DFT results

Cu self-diffusion along the Σ13 (431)[-111] symmetric tilt grain boundary in fcc Cu / r²SCAN (remark: this method missed its lab check) / activation energy including any defect formation (along [-111]) 1.12 eV / activation energy including any defect formation (along [2-57]) 1.12 eV / activation energy in the easiest direction minus the bulk's -0.84 eV
self-diffusion of aluminum along the Σ5 (310)[001] symmetric tilt boundary in fcc aluminum / RPBE (remark: the same calculation in r2SCAN missed its lab check) / activation energy including any defect formation (along [001]) 0.52 eV / activation energy including any defect formation (along [1-30]) 0.81 eV / activation energy in the easiest direction minus the bulk's -0.72 eV